DFT results

Crystal	Space group	Theory	Formation enthalpy [eV/atom]
Y2TiIrSi2	P-4m2	OFR2	-0.92
AuAl2S3I	Cm	r²SCAN	-0.89